Simulation summary

monoclinic HfO$_2$ (P2$_1$/c), In-for-Hf substitution paired with a Zr-for-Hf substitution (InHf–ZrHf), charge state 0, total spin 1/2, approximate point group C1 | PBEsol on HSE06 geometries | net spin magnetization summed over all Hf sites -0.03 electrons | net spin magnetization summed over all In sites 0.00 electrons | net spin magnetization summed over all O sites 1.02 electrons | net spin magnetization summed over all Zr sites 0.00 electrons